Calculated properties

reaction Ni(Me-amd)2* → Ni(CH3NC(CH3)NCH2)(Me-amd)* + H* on Ni/Si-terminated NiSi(111) precovered with 7.8 Ni per nm², 1.54 nm² cell, Me-amd: N,N'-dimethylacetamidinate
functional: harmonic transition-state theory on rev-vdW-DF2
remark: this method missed its lab check on clean surfaces' barriers; the surface itself rearranges; may be too fast, as any rise to the separated fragments isn't counted
lg(k<sub>fwd</sub>/s⁻¹) at 200 °C: 4.5
lg(k<sub>fwd</sub>/s⁻¹) at 300 °C: 5.6
lg(k<sub>fwd</sub>/s⁻¹) at 400 °C: 6.4
log10 of the reactive sticking probability at 300 °C: 0.0

reaction AlH3(N(CH3)3)* → AlH3* + N(CH3)3* on Mo(110) precovered with 3.6 N(CH3)2 per nm², 1.12 nm² surface supercell
functional: harmonic transition-state theory on rev-vdW-DF2
remark: this method missed its lab check on clean surfaces' barriers; the layer rearranges into a higher form than its reference, and a lower one may exist; it may split as it lands; no saddle, and the path may rise further; may be too fast, as any rise to the separated fragments isn't counted
lg(k<sub>fwd</sub>/s⁻¹) at 200 °C: -1.9
lg(k<sub>fwd</sub>/s⁻¹) at 300 °C: 1.0
lg(k<sub>fwd</sub>/s⁻¹) at 400 °C: 3.0

bare β-Mo<sub>2</sub>N(001), ordered monolayer of the amine C8H19N (R-NH2 → RNH2*, R = octyl)
functional: r²SCAN+rVV10 on rev-vdW-DF2 geometries
remark: this kind of calculation missed its lab check; r2SCAN+rVV10's magnetism here may be an artefact
surface coverage giving the lowest energy per molecule, out of 3.69 and 5.54: 3.69 molecules/nm²

zinc-blende gallium phosphide in F-43m, molybdenum dopant on a gallium site, charge -1, atom: P with 1 Mo at 2.34 Å and 3 Ga at 2.36 Å, 2.3 Å from the defect
functional: r²SCAN ΔSCF
remark: such values missed their lab check, which had only other elements; one k-point can split like atoms by about 0.3 eV
binding-energy shift of the P 2p photoemission peak from its position in the defect-free material: -0.57 eV
initial-state term of ΔE<sub>B</sub>(P 2p) (defective minus perfect crystal): -0.57 eV
core-hole screening component of the phosphorus 2p XPS chemical shift vs. the defect-free crystal: 0.00 eV

MgZnSe2 in P-4m2, F on Se's site, an ordered alloy
functional: G0W0@r²SCAN + r²SCAN+rVV10 relaxation energies
remark: the host's gap may be too narrow; not converged with the cell's size; not checked against measurements
ε(+1/−1) − E<sub>v</sub>: 2.83 eV

C substituting for O near the a-HfO<sub>2</sub>/a-In<sub>3</sub>GaZn<sub>2</sub>O<sub>8</sub> interface, 0.5 Å from interface 1 on the amorphous In<sub>3</sub>GaZn<sub>2</sub>O<sub>8</sub> side
functional: hybrid DFT (HSE06)
remark: one site in one model; a metastable level; the glass itself may hold the carrier; includes a wider rearrangement of the stack; this method missed its lab check
ε(+3/+2) − E<sub>VBM</sub>, a-In<sub>3</sub>GaZn<sub>2</sub>O<sub>8</sub>: 1.65 eV

TaC in Fm-3m, Pd migration by the interstitial mechanism
functional: optB86b-vdW on r²SCAN geometries
remark: not checked against measurements
barrier to long-range 3D migration: 2.37 eV
transition-state solution energy of Pd, highest saddle, vs. elemental bulk Pd: 10.74 eV
energy of the true interstitial relative to the lowest-energy configuration, in which it occupies a host site: 0.46 eV
activation energy for migration as a true interstitial, with no stop on a host atom's site: 1.91 eV

the reaction Rh(EtCp)(chd)* → Rh(cyclo[CH2CHCHCHCHCH])(EtCp)* + H* on Rh(111) precovered with 10.2 H per nm², 1.57 nm² cell, chd: 1,3-cyclohexadiene
functional: RPBE//rev-vdW-DF2
remark: the reactant is unbound in this method, so this means little
activation energy from the adsorbed reactant: 0.87 eV

germanium in Fd-3m, interstitial Pd at the full screw dislocation core, Burgers vector 1/2⟨110⟩, line along ⟨110⟩, core structure: glide set, reconstructed with a double period, one defect per 16.1 Å of line
functional: DFT (r2SCAN)
remark: this method missed its lab check in Si
E<sub>b</sub> to the dislocation (E<sub>b</sub> > 0 attractive), E<sub>F</sub> − E<sub>VBM</sub> = 0.05 eV: 1.19 eV
E<sub>b</sub> to the dislocation (E<sub>b</sub> > 0 attractive), E<sub>F</sub> − E<sub>VBM</sub> = 0.15 eV: 1.19 eV

pristine monoclinic ZrO<sub>2</sub>(-111), surface O atom (bonded to H and 2 Zr; 0.1 Å above the adsorbate-free surface's top heavy atom) beside reacted CF3COOH (split into C2F3O2 (on Zr) and H (on O)), surface coverage 0.75 nm⁻²
functional: PBEsol ΔSCF on r²SCAN+rVV10 geometries
remark: its lab check passed, but had no case like this; other products may be lower
E<sub>B</sub>(O 1s) (adsorbate-free surface E<sub>vac</sub> = 0, calibrated to one experimental line): 536.83 eV
binding energy offset of the oxygen 1s photoemission peak from the substrate's own peak: 1.49 eV

Ti replacing Si at the Σ = 5 (310)[001] symmetrical tilt grain boundary in C1 (fluorite) CoSi<sub>2</sub>, solute coverage 1.12 atoms/nm²
functional: PBEsol + Landauer transport
remark: the same calculation in r2SCAN missed its lab check on pure metals' clean boundaries; a lower structure may exist; may not be converged
additional specific resistance due to the solute: 0.2 fΩ m²
areal resistance: 2.43 fΩ m²
⟨R⟩, average electron reflection probability: 66.2 %
Landauer conductance per unit area: 0.2729 ×10¹⁵ S/m²

amorphous InGaZnO_x (In/Ga/Zn molar ratio 5/1/6), Zn atom (bonded to 5 O; to 4 O without the defect; 2.05 Å from the defect) at an O vacancy holding one H (charge +1; as H on metal; the missing O was bonded to 2 In and 2 Zn; nearest metals Zn at 2.0 Å, In at 2.1 Å, In at 2.1 Å, Ga at 3.7 Å and Ga at 3.7 Å)
functional: DFT (r2SCAN)
remark: such values missed their lab check; a learned potential made the glass; includes a lasting rearrangement of the glass
⁶⁷Zn NQCC (C_Q): -26.7 MHz
asymmetry parameter of the nuclear quadrupole interaction: 0.80